Simulation summary

[r²SCAN] IrZnIn2 [P42/mnm]: atomic volume = 21.0 Å³/atom
[r2SCAN+rVV10] Ba2NiTiO5 [P4/mmm, tetragonal]: atomic volume = 13.3 Å³/atom
[HSE] Na2Cd3HfO6 [Fddd, orthorhombic]: atomic volume = 12.7 Å³/atom
[r²SCAN] Pr2Dy2Bi2O8BrCl [P4mm, tetragonal]: atomic volume = 17.8 Å³/atom